First-principles data

ZnInGaTe2S2 [P1, #1] / r2SCAN+rVV10 / average electron effective mass: 0.20 m0
Li2PaMoO6 [P-1, #2] / r²SCAN / average electron effective mass: 4.80 m0
C16H22CdN4O8 [P-1, #2] / r2SCAN+rVV10 / average electron effective mass: 1.50 m0
HgSn2I4 [R-3m, #166] / r2SCAN+rVV10 / average electron effective mass: 0.34 m0
Tl3TiF6 [Immm, #71] / r2SCAN+U / average electron effective mass: 0.70 m0
V3AsTe3 [P63/m, #176] / r²SCAN / average electron effective mass: 2.30 m0
Ga2AtBr [C2/m, #12] / r2SCAN+rVV10 / average electron effective mass: 0.41 m0
Ca2Zn7F18 [P-1] / r²SCAN / average electron effective mass: 0.51 m0
C4H9NO2 [C2/c, #15] / r2SCAN+rVV10 / average electron effective mass: 7.10 m0
RbTl2F3 [Pmc21] / r2SCAN+rVV10 / average electron effective mass: 0.51 m0
Ba4SnS5 [I4, #79] / r2SCAN+rVV10 / average electron effective mass: 0.49 m0
Li4MnOF5 [C2/m, #12] / r2SCAN+U / average electron effective mass: 1.20 m0
RbBaZnF6 [Imma] / r²SCAN / average electron effective mass: 30.00 m0
Rb3MgCd2Br9 [P-3m1, #164] / r2SCAN+rVV10 / average electron effective mass: 0.24 m0
Na3LaNp2Te6 [C2/m, #12] / r2SCAN+rVV10 / average electron effective mass: 0.46 m0
GdInBr6 [C2, #5] / r2SCAN+rVV10 / average electron effective mass: 1.10 m0